DFT results

Formula & Functional & Remark & Harmonic free energy of adsorption at 10 Pa (200 °C) [eV] & Harmonic free energy of adsorption at 10 Pa (300 °C) [eV] & Harmonic free energy of adsorption at 10 Pa (400 °C) [eV] \\
\hline
adsorbed CF$_{2}$O on Ir(111) & optB88-vdW//rev-vdW-DF2 & the same calculation in rev-vdW-DF2 missed its lab check on binding energies & 0.81 & 1.08 & 1.34 \\